Simulation summary

Task: estimate the RPBE ΔSCF on r²SCAN+rVV10 geometries result for a surface Co atom (bonded to H and 9 Co; level with the adsorbate-free surface's top heavy atom; one of 3 alike) beside reacted EtSH (split into C2H5S (on Co) and H (on Co)) on clean Co(0001) surface (coverage 1.19 per nm²) (remark: its lab check passed, but had no case like this; other products may be lower; about the mean of a spin-split line).
Answer: Co 2p3/2 binding energy shift relative to the substrate peak -0.15 eV

Q: What does PBEsol ΔSCF on r²SCAN+rVV10 geometries give for a surface Co atom (bonded to 7 Si, and to Ga of the adsorbate; 0.6 Å below the adsorbate-free surface's top heavy atom) beside reacted GaEt3 (split into C4H10Ga (on Co and Si) and C2H5 (on Si)) on bare CoSi2(111), ending in a Si-Co-Si trilayer (coverage 0.91 per nm²) (remark: its lab check passed, but had no case like this; other products may be lower)?
A: The Co 2p3/2 binding energy shift relative to the substrate peak is -0.21 eV.